First-principles data

Al₇BN₈ (space group Cm, no. 8), Niᵢ center, an ordered alloy | DFT (r2SCAN) | shortest Ni–N bond length, q = +4: 1.89 angstrom | shortest Ni–N bond length, q = +2: 1.82 angstrom | shortest Ni–B bond length, q = +1: 1.84 angstrom | shortest Ni–B bond length, q = 0: 1.79 angstrom | shortest Ni–B bond length, q = -1: 1.86 angstrom | shortest Ni–B bond length, q = -2: 1.92 angstrom